Computed values

According to PET-OMAD-S (machine-learned potential), Ta2CSi (space group Pmc21) (remark: doubtful: it relaxed to a cell whose proportions differ from the given one's by over 8%) has a lowest optical phonon at the zone centre (negative if imaginary) of 81.25 cm⁻¹.
According to DFT (PBEsol), cubic cesium tin tribromide (+1.6% (001) biaxial strain) has a density of 4.106 g/cm³, a mean distance to the nearest neighbour of 3.149 Å, a shortest distance from Cs to its first shell of neighbours of 4.113 Å, a longest distance from Cs to its first shell of neighbours of 4.154 Å and a strain normal to the (001) plane of -0.429 %.
At the SevenNet-l3i5 (machine-learned potential) level, TiSiC2 (space group P3m1) shows a lowest optical phonon at the zone centre (negative if imaginary) of 43.28 cm⁻¹.
According to r2SCAN+D3(BJ), phosphorus(V) fluoride (space group P63/mmc, no. 194) (shear strain of +4.5% between the [1-100] and [0001] directions) has an energy relative to the unstrained cell of 0.344 meV/atom and a shear stress of 0.167 GPa.
According to DFT (PBE), GaYN2 (space group P-4m2, no. 115) (under uniaxial strain of -1.5% in the [001] direction) has a hole mass (harmonic mean over directions) of 1.459 m_e, an energy relative to the unstrained cell of 0.745 meV/atom and a uniaxial stress, positive in tension of -1.043 GPa.
At the MACE-MPA-0 (machine-learned potential) level, Co3RuSi4 (space group R3, no. 146) (-2% (0001) biaxial strain) shows an energy relative to the unstrained cell of 12.17 meV/atom and a mean in-plane stress, positive in tension of -8.777 GPa.
At the DFT (PBEsol) level, MoTi3N2 (space group Imm2, no. 44) (under uniaxial strain of +0.75% in the [010] direction) shows a computed band gap of 0.00 eV.
At the GW (G0W0 from PBE) level, PbGeMoO6 (space group P312) shows a computed smallest direct gap of 2.102 eV.